Computed values

A Zn atom (in C2H5Zn; bonded to C, and to 2 O of the surface) of reacted ZnEt2 (split into C2H6OZn (with OH from the slab, on O) and C2H5 (on Ge)) on Ge(100)-(2×1), with one OH and one H on each dimer, and every OH on the same side of the row (coverage 0.78 per nm²) was studied in r2SCAN+rVV10 (remark: other products may be lower), where its length of the Zn–C bond equals 1.93 Å, its shortest adsorbate–surface Zn–O distance equals 1.84 Å, its length of the longest bond from zinc to surface oxygen equals 2.14 Å and its height z (z = 0 at the top heavy atom of the adsorbate-free surface) equals 0.6 Å.